formula & system & theory & remark & result \\
\hline
amorphous SiO2 with 4.1 Si-CH3 per nm² & surface Si atom (bonded to 4 O; 3.1 Å below the adsorbate-free surface's top heavy atom) beside reacted Hf(OiPr)4 (split into C9H21HfO3 (on O) and C3H7O (on Si)), coverage 0.34 per nm² & r2SCAN+rVV10 & one small patch, and a learned potential made the glass; other products may be lower & shortest bond length Si-O 1.61 Å; longest bond length Si-O 1.63 Å \\
amorphous Si2N2O with 1.7 NH2, 3.4 OH and 3.4 NH per nm² & surface Si atom (bonded to 2 O and N, and to O of the adsorbate; 1.7 Å below the adsorbate-free surface's top heavy atom) beside reacted O3 (split into O2 (on Si) and H2NO (with NH2 from the slab, with no bond to the surface)), coverage 0.85 per nm² & r2SCAN+rVV10 & one small patch, and a learned potential made the glass; the surface is metastable, as it has a lower form; other products may be lower & shortest bond length Si-O 1.62 Å; longest bond length Si-O 1.63 Å; bond length Si-N 1.71 Å; bond length Si-O (to the adsorbate) 1.68 Å \\